First-principles data

When BaMn(BO3)2 (space group R-3) is calculated with HSE06, the theoretical direct gap E$_{g}$^dir is 3.54 eV. We ran GW (G0W0@r²SCAN) on kyanite (Al$_{2}$SiO$_{5}$) and found that its theoretical direct gap E$_{g}$^dir is 9.46 eV, its renormalisation factor Z at the valence-band maximum is 0.82 and its QP weight at the CBM is 0.86. Experiment gives it a band gap of 9.4 eV (kyanite, 300 K, normal-incidence specular reflectance). We ran HSE06 on Cr2 O8 Sc1 Y1 (space group F222, No. 22) and found that its theoretical direct gap E$_{g}$^dir is 2.18 eV. When Mg6 O8 Ti1 (space group Fm-3m, No. 225) is calculated with HSE06, the theoretical direct gap E$_{g}$^dir is 5.51 eV and the theoretical SOC-corrected band gap is 5.47 eV. We ran HSE06 on Cu1 P1 Se3 (space group C2/m, No. 12) and found that its theoretical direct gap E$_{g}$^dir is 1.02 eV. We ran HSE06 on C14H8N2O2 (space group P21/c) and found that its theoretical direct gap E$_{g}$^dir is 3.50 eV and its theoretical SOC-corrected band gap is 3.28 eV. When LiSr2OsN4 (space group P21/m) is calculated with HSE06, the theoretical direct gap E$_{g}$^dir is 0.86 eV. When Cs2KCeF6 (space group Fm-3m) is calculated with r²SCAN+U, the theoretical direct gap E$_{g}$^dir is 2.27 eV. When O4 Pb1 Rb4 (space group P-1, No. 2) is calculated with HSE06, the theoretical direct gap E$_{g}$^dir is 3.16 eV, the theoretical SOC-corrected band gap is 3.14 eV and the theoretical smallest direct gap including spin–orbit coupling (SOC) is 3.17 eV.